Computed values

According to PET-MAD-S 1.6 (machine-learned potential), Cs2CuAlCl6 (Fm-3m) has a formation energy of -1.75 eV/atom.

At the PBEsol level, AgLiTe (Pnma) shows a formation energy of -0.46 eV/atom.

According to PBE, Mg2SnSiO6 (Cm) has a formation energy of -2.24 eV/atom.

According to PBE+D3(BJ), Al2NP (P-4m2) (remark: doubtful: it includes the strain energy of another functional's geometry) has a formation energy of -0.76 eV/atom.

At the PBE level, NiO2 (Cmcm) (remark: doubtful: it includes the strain energy of another functional's geometry) shows a formation energy of -0.49 eV/atom.

According to PET-OMat-S (machine-learned potential), In3Al2NSb4 (R3m) has a formation energy of 0.09 eV/atom.

According to LDA, Zr5C2N3 (R-3m) has a formation energy of -1.75 eV/atom.

At the PBE level, Hg4ZnSeTe4 (I-4) shows a formation energy of -0.26 eV/atom.

According to PBE, AuCuSi4Sn4 (C2) has a formation energy of 0.16 eV/atom.

According to r2SCAN+rVV10, Mo3WTe8 (Imm2) has a formation energy of -0.25 eV/atom.

According to PBE, TaW4CN4 (P-6m2) has a formation energy of -0.35 eV/atom.

At the MS2 level, Ge2Ga2S5 (P-3m1) (remark: doubtful: it includes the strain energy of another functional's geometry) shows a formation energy of -0.41 eV/atom.

At the PET-OMat-S+D3(BJ) (machine-learned potential) level, a sheet of Sc6SSe4Te4 shows a formation energy of -1.41 eV/atom.

According to PET-OMAD-S (machine-learned potential), Sn2N2S (P6_3/mmc) has a formation energy of 0.11 eV/atom.

According to PBE, RuAu4 (R-3m) has a formation energy of 0.20 eV/atom.

At the PBE+U level, CsCo2F7 (Cmmm) shows a formation energy of -2.36 eV/atom.

At the PBEsol level, an ultrathin sheet of NbSnSe4 shows a formation energy of -0.49 eV/atom.

According to PBE, a sheet of MnSiS3 (remark: doubtful: it includes the strain energy of another functional's geometry) has a formation energy of -0.43 eV/atom.

According to PBEsol, CdPbSSe (R3m) has a formation energy of -0.42 eV/atom.

According to r2SCAN+D3(BJ), BeZnS2 (P3m1) has a formation energy of -1.11 eV/atom.

According to rev-vdW-DF2, SrGeF2I2 (R-3m) has a formation energy of -1.80 eV/atom.

According to PBE+D3(BJ), V2SSe3 (P-3m1) has a formation energy of -0.77 eV/atom.

At the LDA level, InGaSSe (R3m) (remark: doubtful: it includes the strain energy of another functional's geometry) shows a formation energy of -0.58 eV/atom.

At the LDA level, KSb2NbO6 (P4mm) (remark: doubtful: it includes the strain energy of another functional's geometry) shows a formation energy of -1.96 eV/atom.